First-principles data

According to r²SCAN ΔSCF on r²SCAN+rVV10 geometries, an O atom (bonded to C; O-C 1.14 Å; one of 3 alike) of intact adsorbed Mo(CO)6 on bare Pt(111) surface (adsorbed at a surface density of 0.94 × 10¹⁴ per cm²) (remark: not checked against measurements; at best metastable, as a reacted form is lower) has an initial-state part of the O 1s shift (relative to O bonded to C in gaseous hexacarbonylmolybdenum, after adding the adsorbate-free surface's work function) of 0.53 eV.